1. Mn2Fe2Co3Ni9 in Pmm2: PBEsol K_0 212 GPa
2. Ba2OHI in C2/m: MACE-MPA-0 (machine-learned potential) K_0 27 GPa
3. LaY3Si4 in Cm: PET-OMat-S (machine-learned potential) K_0 79 GPa
4. MgHfTiAg in Cmm2: PBEsol K_0 88 GPa
5. ordered ScSe0.5S0.5 in P63/mmc: SevenNet-l3i5 (machine-learned potential) K_0 87 GPa
6. ordered AgZnIn0.5Ga0.5 in Pm: PET-MAD-S 1.6 (machine-learned potential) K_0 67 GPa
7. HfNb4N5 in I4/m: PBEsol K_0 312 GPa
8. Ca3HfZr2N6 in C2/m: PET-OMat-S (machine-learned potential) K_0 159 GPa
9. Ca2V2O7 in C2/m: MACE-MPA-0 (machine-learned potential) K_0 72 GPa
10. FeCoPt3Ni4 in Cm: PET-OMat-S (machine-learned potential) K_0 120 GPa
11. Co2AgCu in R3m: EAM (force field) K_0 138 GPa
12. In3Ga3N3PAs2 in P1: PET-OMAD-S (machine-learned potential) K_0 87 GPa
13. Ru3Rh in P-6m2: HSE06 K_0 348 GPa
14. Sc4Au2AgGa in R-3m: PBEsol K_0 104 GPa
15. TaNbCo in Fmmm: PBEsol K_0 228 GPa
16. ordered Cd0.2Zn0.8S0.4Te0.6 in R3m: PET-OMAD-S (machine-learned potential) K_0 54 GPa
17. Ti6Ru4CuRh in I4/mmm: SevenNet-0 (machine-learned potential) K_0 178 GPa
18. Al4B4P2Sb5As in P1: PET-MAD-S 1.6 (machine-learned potential) K_0 73 GPa
19. ScAlTe3 in R-3: r2SCAN K_0 40 GPa
20. ordered LaSe1.5S0.5 in Imm2: MACE-MPA-0+D3(BJ) (machine-learned potential) K_0 50 GPa
21. MgAg2SnTeSe3 in Cm: SevenNet-l3i5 (machine-learned potential) K_0 41 GPa
22. ScAl3N4 in P-43m: PBEsol K_0 183 GPa
23. Pd4Ag5 in I4/mmm: MACE-MPA-0 (machine-learned potential) K_0 112 GPa
24. PbN3Br in Pnma: PBEsol K_0 32 GPa